| compound | space group | functional | calculated least direct gap by G0W0, before the exciton [eV] |
|---|---|---|---|
| boron diselenide | P21/c | derived from G0W0@r²SCAN | 3.29 |